formula	system	theory	remark	EB(Hf 4f7/2) (adsorbate-free surface E_vac = 0, calibrated to one experimental line) [eV]
fluorinated monoclinic HfO2(-111) surface (18.3 F/nm²)	surface Hf atom (bonded to 3 O and 4 F, and to F of the adsorbate; 2.1 Å below the adsorbate-free surface's top heavy atom) beside intact adsorbed BF3, areal coverage of 0.76 per square nanometer	r2SCAN ΔSCF on r2SCAN+rVV10 geometries	its lab check passed, but had no case like this; the surface is metastable, as it has a lower form; its calibration, in a metal, may not carry over; a bond of the surface opens; less sure for a transition metal in a compound	24.91